Simulation summary

crystal; symmetry; case; method; remark; result
the gas-phase dissociative electron attachment e⁻ + SiEt(OMe) → Si(OMe) + C2H5⁻; -; -; CCSD(T)//ωB97X-D3(BJ); not checked against measurements; thermodynamic threshold (T = 0 K) 3.19 eV
monoclinic HfO2; P21/c; interstitial Hf, net spin 1 μB at charge +1 and 0 μB at charge 0, in a metastable form at charge 0; HSE; such energies were too low in their lab check; "E_em for electron capture at q = +1 (vertical, if radiative) 0.20 eV; vertical electron photoionization energy of the defect in charge state 0 1.60 eV"
HCN adsorbed on the Ru (0001) facet; -; -; r2SCAN+rVV10//rev-vdW-DF2; the same calculation in rev-vdW-DF2 missed its lab check; "adsorbate binding energy (negative = attractive) -2.30 eV; formation energy E_f with respect to gaseous CH₄, NH₃ and H₂ 1.28 eV"
the gas-phase dissociation In(allyl)Me → In(allyl) + CH3; -; -; PBE0-D3(BJ)//ωB97X-D3(BJ); "not checked against measurements; a structure keeps a stray imaginary mode"; bond cleavage energy at 0 K 0.84 eV
gaseous CrI3; -; name: chromium triiodide; r2SCAN-D4//ωB97X-D3(BJ); "not checked against measurements; probably a little low, as the bonds to iodine come out too short"; "VEA 3.14 eV; vertical detachment energy (VDE) of the anion 3.75 eV"
Ir(C₂H₄)₂(a) → Ir(C₂H₄)(a) + C₂H₄(a) on the iridium (111) surface; -; -; rev-vdW-DF2; -; "d_TS(Ir-C), breaking bond 2.86 Å; magnitude of the TS imaginary frequency with the slab atoms held fixed 80 cm-1; total net Bader charge of the adsorbed species in the TS geometry -0.05 e; ZPE difference between transition state and initial state -0.06 eV"
H₃PO₄-mediated hydrolytic Ge–Ge scission of GeH₂(GeH₃)-GeH₃, a cluster model for germanium, in water; -; direct mechanism with no adduct intermediate, 3 additional explicit waters, etchant concentration 1 mol/L; ωB97M-V/SMD//B3LYP-D4; "this method missed its lab check; ωB97M-V's barriers for Ge and SiGe are far above those from measured etch rates"; "largest free energy barrier at 25 °C measured from the reactants or any preceding minimum 178.0 kJ mol⁻¹; log10 of the Eyring rate constant per bond (s⁻¹) at 25 °C and 1 M etchant -18.4; log_10 of the per-bond second-order Eyring rate constant (M⁻¹ s⁻¹) at 25 °C in the dilute limit -18.4"
amorphous In-Ga-Zn-O (In:Ga:Zn = 1:3:2); -; "O atom (bonded to 1 In, 1 Ga and 1 Zn; 3.64 Å from the defect) at interstitial H (charge -1; as H on metal; nearest metals Zn at 1.7 Å, Zn at 1.7 Å, Ga at 2.8 Å, Ga at 3.0 Å and Ga at 3.4 Å)"; r²SCAN; "such values missed their lab check; a learned potential made the glass; usually not the lowest form at this charge"; "¹⁷O NMR quadrupolar coupling parameter C_Q 4.52 MHz; η_Q 0.12"
H-terminated Si(001)-(2×1) except at the reaction site; -; "reaction SiH2(g) → SiH2* (addition to dangling bonds; the Si atom bridges the two sites) at the two atoms of one dimer (bare Ge and bare Ge), 2.36 nm² slab cell"; r2SCAN+rVV10; "not checked against measurements; a structure isn't fully relaxed; other bonds change too; the product isn't quite the equation's"; ΔE_rxn from the separated reactants to the product -2.59 eV
perovskite-type SrTiO₃; -; pseudomorphic (001) layer on SrVO₃, I4cm symmetry; HSE06 on r2SCAN+rVV10 geometries; not checked against measurements; calculated energy band gap 3.7 eV
amorphous In-Ga-Zn-O (In:Ga:Zn = 2:1:1); -; "In atom (neighbours O at 2.07, 2.08, 2.11, 2.16 and 2.24 Å; nearest metal Zn at 3.12 Å; 3.38 Å from the defect) at interstitial H (charge 0; as H on metal; nearest metals In at 1.9 Å, Ga at 2.5 Å, In at 3.0 Å, Zn at 3.2 Å and In at 3.3 Å)"; LAK on r2SCAN geometries; "a learned potential made the glass; the structure isn't a minimum in HSE06; this form is never the stable one in HSE06"; "atomic s spin population ρ_s in the PAW sphere -0.002 electrons; p spin population ρ_p inside the atom's PAW sphere -0.002 electrons; d contribution to the atomic spin moment inside the PAW sphere 0.001 electrons"
wurtzite-type GaN; -; (0001)-oriented film at 0% epitaxial strain, biaxial, uniform switching through the hexagonal layered (h-BN-type) phase; r²SCAN; "the same calculation in r2SCAN+rVV10 missed its lab check; real films switch at far lower fields"; "intrinsic coercive field from the maximum slope of the switching path, forward 46.9 MV/cm; ideal coercive field from the steepest point of the switching energy profile, backward 46.9 MV/cm"